Simulation summary

r2SCAN meta-GGA run on copper (Fm-3m), Ru_Cu-H_i pair, cell with 108 lattice sites, defect–defect distance 3.20 Å, 3 bridging host atoms, H 6-fold coordinated to Cu (remark: not checked against measurements) finished: pair binding energy (positive when binding is favorable) = -0.075 eV